Calculated properties

Sr2Pt6SiP in R-3m by r2SCAN => electronic density of states at the Fermi level N(E_F) 0.35 per eV per atom
AgAuS3 (silver gold sulfide) in P2_1/c by HSE06 => computed smallest direct gap 1.72 eV, computed fundamental gap including spin–orbit effects 1.65 eV, computed direct band gap with SOC 1.69 eV
RbP2Po in P2_1/m by r2SCAN+rVV10 => ΔH_f -0.47 eV/atom
CaCu3(P2O7)2 in P2_1/c by HSE06 => maximum absolute site-projected moment within Cu spheres 0.81 Bohr magnetons
Er2(SO4)3 in Pbcn by HSE06 (remark: 4f levels left out) => computed smallest direct gap 7.82 eV
AgCd3PS6 in Cc by r2SCAN => effective mass of electrons in the [10−1] direction 0.38 m_0, b-axis electron effective mass 0.46 m_0, effective mass of electrons in the [101] direction 0.46 m_0
intermetallic La6NiGa2 in P-62m by r2SCAN => spectral width of the hyperbolic regime 0.00 eV, mean imaginary part of the interband dielectric function from 800 to 2500 nm 62
RbMgZnF6 (rubidium magnesium zinc fluoride) in Imma by r2SCAN => Zn–F nearest-neighbor distance 1.90 Å, Mg–F nearest-neighbor distance 1.93 Å, Rb–F nearest-neighbor distance 2.96 Å